Crystal, Case, Method, Remark, Average length of the Si–O bonds anchoring the molecules to the surface [Å], "Bader charge of the largest adsorbed moiety of a molecule, averaged over the molecules [e]", "Change in the surface-normal dipole moment per cell compared with the uninhibited surface, positive if its positive end is on the vacuum side [e Å]"
"amorphous MoO₃ with an OH density of 4.1 nm⁻², as a model of native Mo oxide", "full inhibitor layer of (dimethylamino)trimethylsilane (bound by SiMe3(NMe2) + H* → SiC3H9* + C2H7N), surface cell area 1.46 nm², 2.7 molecules nm⁻²", r2SCAN+rVV10, one patch of a glass that a learned potential made, 1.69, 0.90, 1.21
"Si(100)-(2×1), with one OH and one H on each dimer, and every OH on the same side of the row", "inhibitor layer of (dimethylamino)trimethylsilane (bound by SiMe3(NMe2) + H* → SiC3H9* + C2H7N), 1.18 nm² cell, 0.8 molecules per nm²", r2SCAN+rVV10, -, 1.66, 0.86, 0.09
non-crystalline Al₂O₃ with 7.2 surface OH groups per square nanometer, "full inhibitor layer of (dimethylamino)dimethyl(octyl)silane (bound by SiMe2(nOct)(NMe2) + H* → SiC10H23* + C2H7N), surface cell area 1.11 nm², 2.7 molecules nm⁻²", r2SCAN+rVV10, one patch of a glass that a learned potential made; the slab has a lower form, 1.63, 0.83, -0.02
non-crystalline SiO₂ with 4.1 surface OH groups per square nanometer, "full inhibitor layer of hexamethyldisilazane (bound by SiMe3(NHSiMe3) + H* → SiC3H9* + SiC3H11N), surface cell area 1.45 nm², 2.8 molecules nm⁻²", r2SCAN+rVV10, one patch of a glass that a learned potential made; the slab has a lower form, 1.67, 0.87, 0.54
hydroxylated monoclinic ZrO₂ (-111) surface with a bridging OH density of 4.5 nm⁻², "inhibitor layer of (dimethylamino)trimethylsilane (bound by SiMe3(NMe2) + H* → SiC3H9* + C2H7N), surface cell area 1.33 nm², 0.8 molecules nm⁻²", r2SCAN+rVV10, -, 1.63, 0.83, 0.17